Calculated properties

Compound & Symmetry & Functional & Remark & Energy of mixing from Ca2ZrPbO6 and Sr2ZrPbO6 in the R3 structure [meV/atom] \\
\hline
SrCaZrPbO6 & R3 & HSEsol+SOC & doubtful: it includes the strain energy of another functional's geometry & 10.19 \\